At the DFT (PBEsol) level, Li2Co2GeS5 (C2, #5) shows a heat of formation of -0.6 eV atom⁻¹. According to DFT (PBE), Be4BO4N (Cmc21, #36) has a heat of formation of -2.4 eV atom⁻¹. At the DFT (r2SCAN) level, ThUSb2S2 (P4/nmm, #129) shows a heat of formation of -1.4 eV atom⁻¹. At the DFT (r2SCAN) level, monoclinic WP2 shows a heat of formation of -0.4 eV atom⁻¹. According to r2SCANh, cotunnite-type TiO2 (Pnma) has a heat of formation of -3.1 eV atom⁻¹. Experimentally, TiO2 (rutile, P42/mnm) has a formation enthalpy of -945 kJ/mol (298.15 K). According to DFT (r2SCAN), TlCoO3 (Pnma, #62) has a heat of formation of -1.0 eV atom⁻¹. According to DFT (PBE), SnS (Cmmm) has a heat of formation of -0.1 eV atom⁻¹. When SnS (Pnma) is measured, the formation enthalpy is -100 kJ/mol (298 K). At the hybrid DFT (HSE06) level, BaHgInF7 (P1, #1) shows a heat of formation of -2.7 eV atom⁻¹. According to r2SCAN+rVV10, As2SeS2 (P21/c) has a heat of formation of -0.2 eV atom⁻¹. According to DFT (r2SCAN), NaMnSi (P4/nmm, #129) has a heat of formation of -0.1 eV atom⁻¹. According to DFT (r2SCAN), LiAuF4 (I4/mcm, #140) has a heat of formation of -1.9 eV atom⁻¹. At the DFT (r2SCAN) level, Mg15Ni2 (I4/mmm, #139) shows a heat of formation of 0.0 eV atom⁻¹.